dissociation of adsorbed HCHO into adsorbed HCO and H on the Co/Si-terminated CoSi(100) surface by optB88-vdW//rev-vdW-DF2 (remark: not checked against measurements) → reaction energy (each species adsorbed separately) 0.15 eV
gas-phase negative ion formation via e⁻ + AlH₂(OSiH₃) → AlH(OSiH₃) + H⁻ by CCSD(T)//ωB97X-D3(BJ) (remark: not checked against measurements) → thermochemical threshold energy at 0 K 2.88 eV
pristine Ru(0001), reaction AlMe3 → AlMe2* + Me* (AlMe3 = trimethylaluminium) at a full inhibitor layer of bis(dimethylamino)dimethylsilane (bound by SiMe2(NMe2)2 → SiC6H17N2* + ½ H2; 1.9 per nm²), 1.57 nm² surface unit cell by optB88-vdW//r2SCAN+rVV10 (remark: not checked against measurements; the inhibitors move aside, over an unknown barrier) → reaction energy (from the separated reactants to the adsorbed products) -0.76 eV
amorphous indium zinc oxide with an atomic In:Zn ratio of 2:1, O atom (bonded to 1 In and 3 Zn at 1.93 to 2.45 Å), sample 1, generated by quenching, no defect introduced by r2SCAN with semicore states (remark: such values missed their lab check; a learned potential made the glass) → quadrupole coupling C_Q of ¹⁷O -1.54 MHz